DFT results

Crystal; Symmetry; System; Theory; Remark; Result
Tl₂Se (0001); P6₃/mmc, #194; -; r2SCAN+rVV10; -; γ_surf 0.15 J m⁻²
Sr2Hf2S7; C2/m; -; r2SCAN+rVV10; -; net magnetization 0.00 μB per atom
LiCuMn₂O₄; C2/m, #12; -; r2SCAN+U; -; incompressibility 114 GPa
NbRuIn₂Sn₃; P4₂/mcm, #132; -; r2SCAN; the magnetic order is undecided; net magnetization 0.05 μB per atom
InSbSe3; C2/m; -; r2SCAN+rVV10; -; ΔHf -0.49 eV/atom
CaGd₂O₄; Fd-3m, #227; -; HSE06; -; theoretical direct band gap 5.49 eV
Li₄HfF₈ (111); Pnma, #62; -; r2SCAN; -; γ_surf 0.51 J m⁻²
PNO₅; P2₁, #4; -; r2SCAN+rVV10; -; "crystal density 2.45 g cm⁻³; energy relative to competing phases 39 meV atom⁻¹; E_coh per atom 4.37 eV/atom"
Bi₄Fe₂O₉; C2, #5; -; r2SCAN+rVV10; -; ΔHf -1.38 eV/atom
Mn₃O₂(OH)₂; I2₁3, #199; transition: either; HSE06 fit to orders; -; Weiss temperature θ from exchange constants fitted to HSE06 spin-configuration energies -559 K
PbSnSe₃; P2₁/m, #11; -; r2SCAN+rVV10; -; net magnetization 0.00 μB per atom
TiCrAs; P-62m; (20-21) surface; r2SCAN; -; γ_surf 1.45 J m⁻²